Computed values

* Ta2TiW in F-43m, No. 216: anisotropic Eliashberg theory in PBEsol superconducting critical temperature Tc (anisotropic Migdal–Eliashberg) 10.4 K
* AgAuPd2 in I4/mmm, No. 139: anisotropic Eliashberg theory in PBEsol superconducting critical temperature Tc (anisotropic Migdal–Eliashberg) 0.0 K
* PbSbTh2 in R-3m, No. 166: anisotropic Eliashberg theory in PBEsol superconducting critical temperature Tc (anisotropic Migdal–Eliashberg) 0.0 K
* ReAl4 in Im-3m: anisotropic Eliashberg theory in PBEsol superconducting critical temperature Tc (anisotropic Migdal–Eliashberg) 7.0 K
* ThAg2 in P6/mmm: anisotropic Eliashberg theory in PBEsol superconducting critical temperature Tc (anisotropic Migdal–Eliashberg) 0.0 K
* antiperovskite CLa3Sn: anisotropic Eliashberg theory in PBEsol superconducting critical temperature Tc (anisotropic Migdal–Eliashberg) 7.6 K
* BaCu2LaSb2 in P-3m1, No. 164: anisotropic Eliashberg theory in PBEsol superconducting critical temperature Tc (anisotropic Migdal–Eliashberg) 0.2 K
* La6YTh in P4/mmm: anisotropic Eliashberg theory in PBEsol superconducting critical temperature Tc (anisotropic Migdal–Eliashberg) 9.1 K